Simulation summary

Formula, System, Theory, Remark, Lower limit of log10 r_uptake(Ru(0001)) − log10 r_uptake(SiO₂) at 150 °C, Lower limit of log10 r_uptake(Ru(0001)) − log10 r_uptake(SiO₂) at 250 °C, Lower limit of log10 r_uptake(Ru(0001)) − log10 r_uptake(SiO₂) at 350 °C, Upper estimate of log10 of the uptake rate on Ru(0001) relative to SiO₂ at 150 °C, Upper estimate of log10 of the uptake rate on Ru(0001) relative to SiO₂ at 250 °C, Upper estimate of log10 of the uptake rate on Ru(0001) relative to SiO₂ at 350 °C
bare Ru(0001) surface relative to amorphous SiO₂ with 4.1 OH nm⁻², "initial uptake of RuO4 after the inhibitor iodoethane (100 Pa; a layer with a one-molecule gap in each cell wherever it stays), p_precursor = 10 Pa", transition-state theory on optB88-vdW//r²SCAN+rVV10 (no better than guessing on published processes), "r2SCAN+rVV10 missed its lab check on sticking probabilities; first steps on ideal surfaces, not a film's selectivity; one patch of a glass that a learned potential made; the limits are for a further step that takes 1 s or no time; the slab has a lower form; this approach missed its lab check on selectivity; uptake on Ru(0001) may be too high", 10.1, 9.0, 8.2, 22.2, 21.1, 20.3